First-principles data

Task: estimate the HSE06 on r2SCAN geometries result for an In atom (neighbours O at 2.02, 2.15, 2.23 and 2.45 Å; nearest metal In at 3.21 Å; 1.73 Å from the defect) with the most spin in its sphere at an O vacancy (charge +1; the missing O was bonded to 2 In, 1 Ga and 1 Zn; nearest metals In at 1.7 Å, In at 1.9 Å, Ga at 2.2 Å, Zn at 3.0 Å and Ga at 3.4 Å) in amorphous In-Ga-Zn-O (In:Ga:Zn = 3:1:2) (remark: a learned potential made the glass; it may ionize in a larger cell; this form is never the stable one in HSE06).
Answer: net s spin on the atom (in its PAW sphere) 0.117 electrons, net p spin on the atom (in its PAW sphere) 0.065 electrons and net d spin on the atom (in its PAW sphere) 0.009 electrons

Task: estimate the B3LYP-D4/C-PCM result for the third intermediate in the aqueous cleavage of the In-P bond of In(OH)2(H2O)-PH2 (a cluster model of InP) by acetic acid (3 further explicit waters, etchant at 1 mol/L, a path on which the metal first binds the new group; at this point: with the bond whole and a new group other than water on the metal).
Answer: In-P distance (bond to the leaving group) 2.732 Å

Q: What does DFT-r2SCAN give for an In atom (neighbours O at 2.06, 2.08, 2.14, 2.23, 2.30 and 2.32 Å; nearest metal Zn at 3.01 Å; 4.32 Å from the defect) at an O vacancy holding two H (charge +1; as two H on metals; the missing O was bonded to 4 Zn; nearest metals Zn at 1.8 Å, Zn at 2.1 Å, Zn at 2.5 Å, Zn at 2.8 Å and Ga at 3.4 Å) in amorphous In-Ga-Zn-O (In:Ga:Zn = 1:3:6) (remark: a learned potential made the glass; the structure isn't a minimum in HSE06; this form is never the stable one in HSE06)?
A: The net s spin on the atom (in its PAW sphere) is -0.003 electrons, the net p spin on the atom (in its PAW sphere) is -0.001 electrons and the net d spin on the atom (in its PAW sphere) is 0.003 electrons.

Task: estimate the r2SCAN+rVV10 with PBEsol's Born charges and ε∞ result for defective SrHfO3 in the perovskite structure with 2 H_int and 1 strontium vacancy per 8-formula-unit cell (lowest-energy configuration found, zero stress, space group Pm, pseudocubic axes a ≤ b ≤ c, single-domain response at 0 K and constant strain) (remark: this method missed its lab check).
Answer: lowest principal static permittivity 24.1, middle principal static permittivity 25.2 and highest principal static permittivity 28.1

Task: estimate the ωB97M-V//ωB97X-D3(BJ) result for the GeH3 + F⁺ + 2e⁻ channel in the electron ionization of gas-phase GeH3F (remark: not checked against measurements).
Answer: thermochemical threshold energy at 0 K 22.75 eV

Q: What does r2SCAN-D4//ωB97X-D3(BJ) give for gaseous InMe2(dmae) (name: (2-dimethylaminoethoxo)dimethylindium) (remark: not checked against measurements)?
A: The vertical ionization energy is 7.67 eV and the adiabatic ionization energy is 7.57 eV.

Q: What does optB88-vdW//rev-vdW-DF2 give for (CH3)2NNH2 on the (111) surface of nickel (remark: the same calculation in rev-vdW-DF2 missed its lab check)?
A: The adsorption energy (negative if bound) is -1.47 eV and the formation energy (against CH4(g), NH3(g) and H2(g)) is 1.91 eV.

Q: What does r2SCAN-D4//PBE0-D3(BJ) give for gaseous Ni(OAc)2 (remark: a ground state's spin is unsure)?
A: The energy of the broken-symmetry singlet relative to the triplet is -6.3 kJ/mol.

Q: What does r2SCAN on HSE06 geometries give for interstitial Ru in monoclinic HfO2 (space group P21/c) (charge +3, spin 1/2, about Ci symmetry, nucleus: O with 1 Ru at 2.01 Å and 3 Hf at 2.13 to 2.22 Å, 2.01 Å from the atom with the most spin, mean of 2 alike) (remark: in a test radical the isotropic part was over 25% off the all-electron value)?
A: The isotropic ¹⁷O hyperfine coupling a is -5.57 MHz and the axial ¹⁷O hyperfine coupling b (A∥ = a + 2b) is -7.04 MHz.

Task: estimate the r2SCAN ΔSCF on r2SCAN+rVV10 geometries result for a surface F atom (bonded to Al; accepting an H bond from F; 0.4 Å above the adsorbate-free surface's top heavy atom) beside intact adsorbed HF on Al2O3 (amorphous, 7.2 surface F per nm²) (adsorbed at an areal density of 0.90/nm²) (remark: its lab check passed, but had no case like this; one small patch, and a learned potential made the glass; the surface is metastable, as it has a lower form; at best metastable, as a reacted form is lower; a bond of the surface opens).
Answer: core-level F 1s binding energy (from the vacuum level of the adsorbate-free surface, calibrated to one measured line) 692.64 eV

Task: estimate the r2SCAN-D4//ωB97X-D3(BJ) result for gaseous Sn(OMe)4 (name: tetramethoxotin) (remark: not checked against measurements).
Answer: vertical ionization energy 9.07 eV, adiabatic ionization energy 8.96 eV, adiabatic electron affinity 1.36 eV and anion vertical detachment energy 2.44 eV

Task: estimate the DFT-HSE06 result for V_O in a TiN(001)/a-ZrO2/TiN(001) stack (amorphous ZrO2 region, 9.4 Å away from the last atomic plane of the electrode at interface 2, bonded to 4×Zr, 8.6×10¹³ cm⁻²) (remark: one site in one model; includes a wider rearrangement of the stack; far spins add noise; not checked against measurements).
Answer: formation energy at the electrode's Fermi level (against O2 molecules) 5.57 eV, scavenging energy to move this site's O into the electrode (negative if favourable) (between the electrode's inner atoms) 7.14 eV, scavenging energy to move this site's O into the electrode (negative if favourable) (in a vacancy of N that the electrode already has) 1.55 eV and energy to move this site's O to the nearer interface (negative if favourable) 0.93 eV